{"formula": "Li2Pt3B", "sg": "No. 212", "xc": "r2SCAN meta-GGA", "mean Li Bader volume [Å^3]": 3.3, "mean Pt Bader volume [Å^3]": 21.8, "mean B Bader volume [Å^3]": 6.2}
{"formula": "Rb2GeTeSe2", "sg": "No. 12", "xc": "r2SCAN+rVV10", "E_form [eV atom⁻¹]": -0.9}
{"formula": "BaZrGe2O7", "sg": "C2", "xc": "r2SCAN meta-GGA", "electron effective mass at 20° from c* [mₑ]": 0.45, "electron effective mass along an axis tilted 11 degrees from [10−1] [mₑ]": 0.54, "b-axis electron effective mass [mₑ]": 0.61}
{"formula": "Y2Ge2O7", "sg": "No. 2", "xc": "r2SCAN meta-GGA", "hole effective mass m_h* at 4° from [010] [mₑ]": 5.6}
{"formula": "BaEu2VO5", "sg": "Immm", "xc": "r2SCAN+U", "total magnetic moment per atom [μB per atom]": 1.7}
{"formula": "RbEu2F8", "sg": "No. 12", "xc": "r2SCAN meta-GGA", "average Rb Bader charge [e]": 0.93, "average Eu Bader charge [e]": 2.44, "average F Bader charge [e]": -0.73}
{"formula": "RaSrMgWO6", "sg": "F-43m", "xc": "r2SCAN meta-GGA", "electron effective mass m* [mₑ]": 1.20}
{"formula": "Mg7Cu2Ga2", "sg": "No. 12", "xc": "r2SCAN meta-GGA", "nearest-neighbour Cu–Ga distance [angstrom]": 2.58, "nearest-neighbour Mg–Cu distance [angstrom]": 2.67, "nearest-neighbour Mg–Ga distance [angstrom]": 2.74}
{"formula": "Cs3NpF7", "sg": "Cm", "xc": "HSE06 hybrid DFT", "theoretical band-gap energy [eV]": 4.3}
{"formula": "ScAgSn", "sg": "No. 216", "xc": "r2SCAN meta-GGA", "DOS at E_F with SOC [per eV per atom]": 0.13}
{"formula": "Cu2GaTeS2", "sg": "Cc", "xc": "r2SCAN meta-GGA", "ω_p [eV]": 2.66, "rms Fermi velocity ⟨v_F²⟩^(1/2) [×10⁵ m/s]": 3.37, "electrical resistivity times electron MFP [×10⁻¹⁶ Ω m²]": 25.4, "ħω_p,min [eV]": 2.42, "max. plasma freq. [eV]": 2.97, "ρλ product along the best axis [×10⁻¹⁶ Ω m²]": 20.0}
{"formula": "BaSrAgBi", "sg": "No. 216", "xc": "r2SCAN+rVV10 shifted to the HSE06 gap", "static refractive index n(0)": 5.59, "high-frequency dielectric constant": 31.3, "refractive index at a wavelength of 589 nm": 3.12, "absorption threshold for vertical transitions at α = 1 μm⁻¹ [eV]": 0.71, "theoretical onset–gap separation (E_onset − E_gap) [eV]": 0.48, "absorption threshold for vertical transitions at α = 10 μm⁻¹ [eV]": 0.71}
{"formula": "Ca2SnVO6", "sg": "No. 14", "xc": "r2SCAN+U", "atomic volume [Å³ per atom]": 12}
{"formula": "Hf4Ga3", "sg": "No. 191", "xc": "r2SCAN meta-GGA", "bulk elastic modulus [GPa]": 126}
{"formula": "Na2PdO2", "sg": "No. 36", "xc": "r2SCAN meta-GGA", "DOS effective mass m_d* of the conduction band [mₑ]": 7.8, "CB effective density of states at room temperature [per cm³]": 5.5e+20, "energy separation between the two lowest conduction bands [eV]": 0.00, "effective mass (holes) [mₑ]": 3.5, "hole DOS mass m_dh [mₑ]": 6.9, "N_v at room temperature [per cm³]": 4.5e+20}
{"formula": "LiLa2IrO6", "sg": "No. 14", "xc": "r2SCAN meta-GGA", "electron effective mass m* [mₑ]": 5.60}